Computed values

With PBE, we obtain for the indium gallium antimonide In₂Ga₃Sb₅ (space group R3m, #160) a cell volume per atom of 32.6 Å3/atom.